| compound | system | theory | remark | result |
|---|---|---|---|---|
| Ti at the Cu(111)/Al-terminated wurtzite AlN(0001) coincidence interface | on the highest-compression Cu site, 1 solute per 0.72 nm², 13:9 surface-cell ratio, 13.9° in-plane rotation, AlN under -2.2% and -2.2% strain | r²SCAN | not checked against measurements; an idealized interface, with no sites tried inside the AlN | segregation energy from a substitutional site in bulk Cu (negative if bound) 0.04 eV |
| Y segregated at the Σ9 (221)[1-10] symmetric tilt grain boundary in fcc Cu | most open Cu substitutional site, solute coverage 1/0.77 nm⁻² | r²SCAN | this method missed its lab check | segregation energy from a substitutional site in bulk Cu (negative if bound) -1.32 eV |
| F at the Cu(111)/Ti(0001) coincidence interface | area per solute 0.66 nm², surface cell ratio 4:3, relative rotation 30°, residual Ti strain -0.6% / -0.6% | RPBE | not checked against measurements; an idealized interface, with no sites tried inside the Ti | segregation energy from a substitutional site in bulk Cu (negative if bound) (most stable site) -2.26 eV |
| interfacial Se in the Cu(111)/N-TiN(111) coincidence interface (N-terminated TiN) | A = 0.66 nm² per solute, coincidence lattice of 4:3 surface meshes, azimuthal rotation 30°, TiN strained by -2.4% and -2.4% | RPBE | not checked against measurements; an idealized interface, with no sites tried inside the TiN | segregation energy from a substitutional site in bulk Cu (negative if bound) (most stable site) 0.12 eV |